DFT results

formula; symmetry; case; method; remark; result
MnFe3Ni; I4mm, tetragonal; -; MEAM (force field); -; bulk modulus 160 GPa
KFeMo2O8; P-3m1, trigonal; (10-10) surface plane, thickness t = 4.9 Å; r2SCAN meta-GGA; -; electron affinity 5.32 eV
RbAgHgTe2; C2/m, monoclinic; -; r2SCAN meta-GGA; -; energy of formation -0.53 eV per atom
Y5NiSe4; I4/m, tetragonal; substitutional S impurity at the Se site (S_Se), 1 of 12 replaced; r2SCAN meta-GGA; -; "lattice constant a 9.052 Å; lattice constant c 5.777 Å; mean distance from the doped site to its 6 nearest neighbours 2.851 Å; change in volume per atom -0.849 %"
Pt5Ni; Cmmm, orthorhombic; -; optB86b-vdW; -; "density of states within about 0.2 eV of the Fermi level 1.662 states/eV per atom; spin polarisation near the Fermi level -26.96 %; largest spin moment on one atom 0.641 μB"
SiO2; Cmc21; neutral O vacancy (site 1 of 5), 24-atom cell, O-rich; DFT (PBEsol); -; defect formation energy 4.94 eV
GdRuSi; P4/nmm, tetragonal; (100) surface plane, thickness t = 6.3 Å; r2SCAN meta-GGA; -; "density of states within about 0.2 eV of the Fermi level 0.603 states/eV per atom; spin polarisation near the Fermi level -4.85 %; largest spin moment on one atom 6.883 μB"
FeCo3Ni8; P-31m, trigonal; -; DFT (PBEsol); -; volume 10.5 Å³ per atom
SrLaTi2O6; P4/mmm, tetragonal; -; r2SCAN meta-GGA; -; "lattice constant a 3.931 Å; lattice constant c 7.845 Å; density 5.729 g/cm³; mean distance to the nearest neighbour 2.120 Å; mean distance from Sr to its 12 nearest neighbours 2.816 Å"
WMo2CrN4; P3m1; -; r2SCAN meta-GGA; -; "lattice constant a 2.814 Å; lattice constant c 22.30 Å"
WFePt2; P4/mmm, tetragonal; (110) surface plane, thickness t = 7.7 Å; HSEsol; doubtful: it includes the strain energy of another functional's geometry; surface energy 2.94 J/m²
Mg4CuGa; C2/c; -; SevenNet-0 (machine-learned potential); without LO-TO splitting; top optical phonon 237 cm⁻¹